4H-carborundum, Mo_Si defect, 4H polytype, charge -1, spin 3/2, on the quasi-cubic site of Si, about Cs symmetry / HSE06 / net spin on all the C atoms: 0.47 electrons / net spin on all the Mo atoms: 1.95 electrons / net spin on all the Si atoms: 0.58 electrons
C in Fd-3m, N on C's site next to Sn on C's site, charge 0, spin 1/2, about Cs symmetry / r²SCAN on HSE06 geometries / net spin on all the C atoms: 0.81 electrons / net spin on all the N atoms: 0.18 electrons / net spin on all the Sn atoms: 0.00 electrons
ferroelectric orthorhombic hafnium(IV) oxide, (C_O + V_O) complex, charge +1, spin 1/2, on the O site with 4 Hf at a mean 2.18 Å and the O site with 4 Hf at a mean 2.18 Å, about C1 symmetry / DD-PBE0 on HSE06 geometries (remark: this charge is never the stable one; the electron may be partly the host's own) / net spin on all the C atoms: 0.69 electrons / net spin on all the Hf atoms: 0.11 electrons / net spin on all the O atoms: 0.20 electrons